DFT results

Gd2CuAl in Fm-3m was studied in GGA-PBE, where its magnetic moment per atom equals 3.7 Bohr magnetons per atom. monoclinic KLiAlF5 in C2/c, #15 was studied in GGA-PBE, where its ΔHf equals -3.3 eV/atom. Within r²SCAN, tetragonal Rb2NaGdCl6 in I4/m, #87 (remark: the magnetic order is undecided) is found to have a largest local moment of 6.94 Bohr magnetons, a saturation magnetisation μ_0M_s of 0.27 T and a magnetic energy difference ΔE = E_other − EFM (lowest-energy other order) of 0.0 meV per magnetic atom. Within GGA-PBE, orthorhombic Na2CdO2 in Pbcn, #60 is found to have a calculated bandgap energy of 1.0 eV. monoclinic Ta3Si5P in C2, #5 was studied in r²SCAN, where its atomic volume equals 14 Å³ per atom. trigonal Pm2Ac3AsS3 in P3m1, #156 was studied in r²SCAN, where its ΔHf equals -1.9 eV/atom. CrF3 in Pnma was studied in r²SCAN+U, where its calculated direct band gap equals 3.45 eV. Within r²SCAN, hexagonal NdCo4B in P6/mmm, #191 (remark: 4f moments left out; the magnetic order is undecided) is found to have a magnetic moment per atom of 0.7 Bohr magnetons per atom. Measurements on NdCo4B (P6/mmm) find a saturation moment per atom of 0.967 μB.